Calculated properties

ordered RuSi0.75Ge0.25 in R3, no. 146, +2.4% uniaxial strain along [1-100], other dimensions held by HSE06 => mean nearest-neighbor separation 2.390 angstrom, distance from germanium to the closest atom in its first coordination shell 2.406 angstrom, longest center-to-vertex distance in the Ge coordination polyhedron 3.012 angstrom